Computed values

Formula & Space group & Method & Remark & Mixing energy relative to Mo and In in the Im-3m structure [meV atom⁻¹] \\
\hline
InMo3 & Fm-3m & PET-MAD-S 1.6 (machine-learned potential) & doubtful: the cell and its end members may not have kept one structure & 332.1 \\